With ωB97M-V//ωB97X-D3(BJ), we obtain for the product complex of the gas-phase abstraction Cu(hfac)(cod) + OH → Cu(cyclo[CH2CH2CHCHCH2CHCHCH])(hfac) + H2O (doublet; cod: 1,5-cyclooctadiene, hfac: hexafluoroacetylacetonate) (remark: not checked against measurements) a ΔH_298 with respect to the isolated reactants of -157.7 kJ mol⁻¹. Calculations on the reactant-side complex (Si(CH<sub>3</sub>)<sub>3</sub>(OCH<sub>3</sub>) + SiCl(OSiH<sub>3</sub>)<sub>3</sub> → SiCl(CH<sub>3</sub>)<sub>3</sub> + Si(OCH<sub>3</sub>)(OSiH<sub>3</sub>)<sub>3</sub>, gas phase) (singlet; second reactant: a molecular model of a chloride; surface modeled: silica) with PBE0-D3(BJ)//ωB97X-D3(BJ) (remark: not checked against measurements) yield a ΔH_298 with respect to the isolated reactants of -29.5 kJ mol⁻¹. With PW6B95-D3(BJ)//ωB97X-D3(BJ), we obtain for the reactant complex (RC) for the ligand-exchange reaction WH(O)Cl<sub>3</sub> + AlH<sub>3</sub> → WH<sub>2</sub>(O)Cl<sub>2</sub> + AlH<sub>2</sub>Cl in the gas phase (singlet state) (remark: not checked against measurements) a ΔH_298 with respect to the isolated reactants of -115.5 kJ mol⁻¹. Calculations on the pre-reactive complex for the oxidative addition reaction CuCl + HBr → CuHBrCl in the gas phase (singlet state) with ωB97M-V//ωB97X-D3(BJ) (remark: not checked against measurements) yield a ΔH_298 with respect to the isolated reactants of -81.0 kJ mol⁻¹. Calculations on the reactant complex of the gas-phase oxidative addition Ir(acac)(cod) + N2H4 → Ir(acac)(NH2)2(cod) (singlet; acac: acetylacetonate, cod: 1,5-cyclooctadiene) with r²SCAN-D4//ωB97X-D3(BJ) (remark: not checked against measurements) yield a ΔH_298 with respect to the isolated reactants of -19.9 kJ mol⁻¹. With PBE0-D3(BJ)//ωB97X-D3(BJ), we obtain for the reactant complex of the gas-phase ligand exchange MoO2Cl2 + In(CH3)3 → MoO2(CH3)Cl + In(CH3)2Cl (singlet) (remark: not checked against measurements) a ΔH_298 with respect to the isolated reactants of -23.9 kJ mol⁻¹. Calculations on the reactant complex of the gas-phase ligand exchange VCl4 + SiH3N(CH3)2 → V(N(CH3)2)Cl3 + SiH3Cl (doublet) with ωB97M-V//ωB97X-D3(BJ) (remark: not checked against measurements) yield a ΔH_298 with respect to the isolated reactants of -49.4 kJ mol⁻¹. Calculations on the Si(CH<sub>3</sub>)<sub>3</sub>(OCH<sub>3</sub>)···Al(CH<sub>3</sub>O)(CH<sub>3</sub>)<sub>2</sub> product complex formed by gas-phase ligand exchange between Si(CH<sub>3</sub>)<sub>2</sub>(OCH<sub>3</sub>)<sub>2</sub> and Al(CH<sub>3</sub>)<sub>3</sub> (singlet state) with PW6B95-D3(BJ)//ωB97X-D3(BJ) (remark: not checked against measurements) yield a ΔH_298 with respect to the isolated reactants of -116.1 kJ mol⁻¹.